| crystal | case | functional | remark | Mo 3d5/2 core-electron binding energy (CEBE) from E_F on a scale anchored to one measured line [eV] | Mo 3d5/2 core-level shift with respect to the substrate line [eV] |
|---|---|---|---|---|---|
| clean Mo(110) surface | surface Mo atom (bonded to H and 10 Mo, and to Si of the adsorbate; level with the adsorbate-free surface's top heavy atom; one of 2 alike) beside the adsorbed product of the step SiH3(NiPr2) → SiH3* + NiPr2*, adsorption density 0.89 nm⁻² | PBEsol ΔSCF on r²SCAN+rVV10 geometries | its lab check passed, but had no case like this; the product may have lower forms | 227.63 | -0.27 |